Simulation summary

## Ti [P6_3/mmc], close-packed step edges (alternating A/B) on the (0001) face, average of the two alternating single-layer steps on the unreconstructed stepped (0 1 -1 11) surface with 13.8 Å wide terraces
RPBE on rescaled PBEsol geometries results
remark: such dipoles came out smaller than the few measured ones
dipole moment per step-edge period μ_step (positive for a work function decrease): 0.392 D

## Pt [Fm-3m], step along [010] on the (100) surface, unreconstructed, one layer high, from the vicinal (301) surface with terraces 5.9 Å wide
r²SCAN+rVV10 on rescaled PBEsol geometries results
remark: such dipoles came out smaller than the few measured ones
dipole moment per step-edge period μ_step (positive for a work function decrease): 0.178 D